## Sr3O2(PO4) in Cmc21
DFT-r2SCAN results
bulk modulus: 61 GPa

## Sc2CuAg3 in P4mm
DFT-r2SCAN results
bulk modulus: 102 GPa

## Zr2AlSn in P21/m
DFT-r2SCAN results
bulk modulus: 109 GPa

## Sc6GeTe5 in C2/m
DFT-r2SCAN results
bulk modulus: 65 GPa

## Pd2CuAg in P4/mmm
DFT-r2SCAN results
bulk modulus: 154 GPa

## WMo2Al8 in C2/m
DFT-r2SCAN results
bulk modulus: 157 GPa

## NdOs2B2 in Fddd
DFT-r2SCAN results
bulk modulus: 206 GPa

## Sr3Cu2Sb4 in C2/m
r²SCAN+rVV10 results
bulk modulus: 44 GPa